TmCo₂B₂C (space group I4/mmm, tetragonal) was studied in DFT-HSE06, where its theoretical band gap equals 0.0 eV. In experiments on bulk Sn (α, Fd-3m), the band gap is 0.0 eV (300 K). Within rVV10, the (11-20) surface of hcp Sn (space group P63/mmc) (8.4 Å film) is found to have a theoretical band gap of 0.0 eV. CoPd₃Ni₃ (space group R3m, rhombohedral) was studied in DFT-r2SCAN, where its net magnetic moment equals 0.8 μB per atom. Within r2SCAN+SOC, a neutral Al-on-Hf antisite (14-fold site) in Hf3Ru4Al (space group R-3m) (32-atom cell) is found to have a density of states within about 0.4 eV of the Fermi level of 0.451 states/eV per atom. The neutral point defect Zn_Ir in Sc₄IrNi₂Zn (space group R3̄m, rhombohedral) (32 atoms per supercell, pure elements as reference) was studied in PET-OMat-S (machine-learned potential), where its formation energy equals 1.6 eV. Within DFT-r2SCAN, Ba₄TeSeI₂ (space group Cmmm, orthorhombic) is found to have a lattice constant a of 9.752 Å, a lattice constant b of 13.79 Å, a lattice constant c of 4.865 Å, a density of 5.127 g/cm³, a mean distance to the nearest neighbour of 3.398 Å and a mean distance from Se to its 6 nearest neighbours of 3.352 Å. Within DFT-PBEsol, SrPb₂B₃P₃O₁₅ (space group C2, monoclinic) is found to have a formation energy of -2.4 eV per atom. When undoped SiSe2 (phase not stated) is measured, the band gap is 2.4 eV. Within HISS+SOC, the point defect Sn_Si in silicon diselenide (space group Ibam, orthorhombic) (6.25% Sn-doped) is found to have a theoretical widest gap near the Fermi level of 3.071 eV and a theoretical gap between filled and empty levels of 3.071 eV. The (100) surface of BaCuSi (space group P4/nmm) (4.2 Å film) was studied in rVV10 (remark: doubtful: it includes the strain energy of another functional's geometry), where its surface energy equals 0.8 J/m². Within DFT-HSE06, the point defect W_Zr in Zr₂InN MAX phase (25% W-doped) is found to have a density of states within about 0.4 eV of the Fermi level of 0.372 states/eV per atom. The (010) face of Ca₃Ni₂Sn₄ (space group C2/m, monoclinic) (6.8 Å slab) was studied in DFT-HSE06, where its density of states within about 0.2 eV of the Fermi level equals 0.355 states/eV per atom. PdNiGe (space group P4/nmm) was studied in AM05, where its density of states within about 0.4 eV of the Fermi level equals 0.224 states/eV per atom.